DFT results

At the harmonic transition-state theory on RPBE//rev-vdW-DF2 level, the elementary step N2H4* → NH2NH* + H* on N(CH3)2-covered Mo(321) with 3.6 preadsorbed N(CH3)2 per nm² (surface cell area 1.11 nm²) shows a log₁₀ of the forward rate constant k_f (s⁻¹) at 200 °C of 8.3, a log₁₀ of the forward rate constant k_f (s⁻¹) at 300 °C of 9.2, a log₁₀ of the forward rate constant k_f (s⁻¹) at 400 °C of 9.7 and a common logarithm of the rate constant of the back reaction in s⁻¹ per site, at 300 °C and unit coverages of -3.4.
At the harmonic transition-state theory on rev-vdW-DF2 level, *Hf(NH3)I3 → *Hf(NH2)I3 + *H on the Hf/N-terminated HfN(100) facet (remark: this method missed its lab check on barriers; the barrier may be too low, as DFT didn't follow the whole path) shows a log₁₀ of the forward rate constant k_f (s⁻¹) at 200 °C of 10.0, a log₁₀ of the forward rate constant k_f (s⁻¹) at 300 °C of 10.4, a log₁₀ of the forward rate constant k_f (s⁻¹) at 400 °C of 10.7 and a common logarithm of the rate constant of the back reaction in s⁻¹ per site, at 300 °C and unit coverages of -5.1.
At the harmonic transition-state theory on rev-vdW-DF2 level, the reaction Al(CH3CH(CH2)CH3)I* → AlI* + CH3CH(CH2)CH3* on Al/Cu-terminated η2-CuAl(001) (axes b < c < a) (remark: this method missed its lab check on barriers) shows a log₁₀ of the forward rate constant k_f (s⁻¹) at 200 °C of 6.1, a log₁₀ of the forward rate constant k_f (s⁻¹) at 300 °C of 7.2, a log₁₀ of the forward rate constant k_f (s⁻¹) at 400 °C of 8.0 and a common logarithm of the rate constant of the back reaction in s⁻¹ per site, at 300 °C and unit coverages of 5.7.
According to harmonic transition-state theory on r²SCAN+rVV10//rev-vdW-DF2, the reaction CO* → C* + O* on Si-terminated tetragonal WSi2(112) precovered with 14.5 Si per nm² (surface cell area 1.24 nm²) (remark: the same calculation in rev-vdW-DF2 missed its lab check on clean surfaces' barriers; the surface itself rearranges; the search may have missed a lower arrangement of the layer) has a log₁₀ of the forward rate constant k_f (s⁻¹) at 200 °C of 9.3, a log₁₀ of the forward rate constant k_f (s⁻¹) at 300 °C of 9.9, a log₁₀ of the forward rate constant k_f (s⁻¹) at 400 °C of 10.4 and a log10 of the reaction probability per gas-surface collision at 300 °C of 0.0.
At the harmonic transition-state theory on RPBE//rev-vdW-DF2 level, the splitting of surface-bound Al(CH3)2Cl into surface-bound Al(CH3)2 and Cl on the Al/Ni-terminated (110) face of NiAl already carrying 8.5 CO adsorbates per square nanometer (surface cell area 0.94 nm²) (remark: the saddle has no imaginary mode on a rigid slab; may be too fast, as any rise to the separated fragments isn't counted; the reactant is unbound in this method, so this means little) shows a log₁₀ of the forward rate constant k_f (s⁻¹) at 200 °C of 10.1, a log₁₀ of the forward rate constant k_f (s⁻¹) at 300 °C of 10.6 and a log₁₀ of the forward rate constant k_f (s⁻¹) at 400 °C of 11.0.
At the harmonic transition-state theory on optB88-vdW//rev-vdW-DF2 level, the reaction Ru(cymene)(chd)* → Ru(cymene)* + chd* on Ru(10-15) precovered with 11.8 H per nm² (1.69 nm² cell, chd: 1,3-cyclohexadiene, cymene: p-cymene) (remark: the same calculation in rev-vdW-DF2 missed its lab check on clean surfaces' barriers; an adsorbate's ring lies on the surface, and has nearly left its metal; an adsorbed state may be short-lived; it may split as it lands; the barrier may be far too high, as the path may not begin at the reactant's lowest pose; may be too fast, as any rise to the separated fragments isn't counted) shows a log₁₀ of the forward rate constant k_f (s⁻¹) at 200 °C of 10.4, a log₁₀ of the forward rate constant k_f (s⁻¹) at 300 °C of 10.9 and a log₁₀ of the forward rate constant k_f (s⁻¹) at 400 °C of 11.3.
At the harmonic transition-state theory on rev-vdW-DF2 level, the reaction Al(N(CH3)2)2* → Al(N(CH3)2)* + N(CH3)2* on Al/Rh-terminated RhAl(110) precovered with 11.9 Al per nm² (surface cell area 1.01 nm²) (remark: this method missed its lab check on clean surfaces' barriers) shows a log₁₀ of the forward rate constant k_f (s⁻¹) at 200 °C of 4.8, a log₁₀ of the forward rate constant k_f (s⁻¹) at 300 °C of 6.2, a log₁₀ of the forward rate constant k_f (s⁻¹) at 400 °C of 7.2 and a common logarithm of the rate constant of the back reaction in s⁻¹ per site, at 300 °C and unit coverages of 4.0.
According to harmonic transition-state theory on r²SCAN+rVV10//rev-vdW-DF2, *CH3CCH → *CH3CC + *H on the Si/Ti-terminated Ti5Si3(0001) facet (remark: the same calculation in rev-vdW-DF2 missed its lab check on barriers; run without spin, with rev-vdW-DF2's change with spin added; the program warned about an electronic state) has a log₁₀ of the forward rate constant k_f (s⁻¹) at 200 °C of 2.1, a log₁₀ of the forward rate constant k_f (s⁻¹) at 300 °C of 4.3, a log₁₀ of the forward rate constant k_f (s⁻¹) at 400 °C of 5.7, a common logarithm of the rate constant of the back reaction in s⁻¹ per site, at 300 °C and unit coverages of -2.2 and a log10 of the reaction probability per gas-surface collision at 300 °C of 0.0.
According to harmonic transition-state theory on optB88-vdW//rev-vdW-DF2, the reaction Rh(EtCp)* → Rh* + (EtCp)* on Rh(211) (remark: the same calculation in rev-vdW-DF2 missed its lab check on barriers; an adsorbate's ring lies on the surface, and has nearly left its metal; an earlier saddle may be higher) has a log₁₀ of the forward rate constant k_f (s⁻¹) at 200 °C of 7.0, a log₁₀ of the forward rate constant k_f (s⁻¹) at 300 °C of 8.0 and a log₁₀ of the forward rate constant k_f (s⁻¹) at 400 °C of 8.7.
At the harmonic transition-state theory on RPBE//rev-vdW-DF2 level, the reaction SiH3Cl* → SiH2Cl* + H* on Si-terminated CoSi2(111) precovered with 2.7 Me-amd per nm² (1.49 nm² cell, Me-amd: N,N'-dimethylacetamidinate) (remark: the layer has a lower arrangement that the search missed; DFT didn't follow the whole path; the reactant is unbound in this method, so this means little) shows a log₁₀ of the forward rate constant k_f (s⁻¹) at 200 °C of 10.5, a log₁₀ of the forward rate constant k_f (s⁻¹) at 300 °C of 10.8 and a log₁₀ of the forward rate constant k_f (s⁻¹) at 400 °C of 11.0.
According to harmonic transition-state theory on optB88-vdW//rev-vdW-DF2, the surface reaction CH2CH2I_ads → CH2CHI_ads + H_ads on single-crystal Pt(111) (remark: the same calculation in rev-vdW-DF2 missed its lab check on barriers) has a log₁₀ of the forward rate constant k_f (s⁻¹) at 200 °C of 2.7, a log₁₀ of the forward rate constant k_f (s⁻¹) at 300 °C of 4.5, a log₁₀ of the forward rate constant k_f (s⁻¹) at 400 °C of 5.8 and a common logarithm of the rate constant of the back reaction in s⁻¹ per site, at 300 °C and unit coverages of 2.3.
According to harmonic transition-state theory on rev-vdW-DF2, the reaction Al(EtCp)Cl* → Al(EtCp)* + Cl* on Al/Ru-terminated RuAl(110) (remark: this method missed its lab check on barriers; an adsorbate's ring lies on the surface, and has nearly left its metal) has a log₁₀ of the forward rate constant k_f (s⁻¹) at 200 °C of 7.4, a log₁₀ of the forward rate constant k_f (s⁻¹) at 300 °C of 8.3 and a log₁₀ of the forward rate constant k_f (s⁻¹) at 400 °C of 8.9.